DFT results

With B3PW91, we obtain for Tl3SbTe3 (R3m) a computed minimum direct energy gap of 1.468 eV.

With rev-vdW-DF2, we obtain for a 2D form of ordered Mo0.5W0.5Se2 a heat of formation of -0.52 eV/atom.

With PBE, we obtain for δ-TaN (Fm-3m) (remark: doubtful: it includes the strain energy of another functional's geometry) a ΔE relative to the WZ phase of -93.73 meV/atom.

Calculations on ordered Sn0.5Si0.5O2 (P2_1) (ε_[100] = +1.2%, uniaxial) with PBEsol yield a CBM effective mass of 0.53 m₀.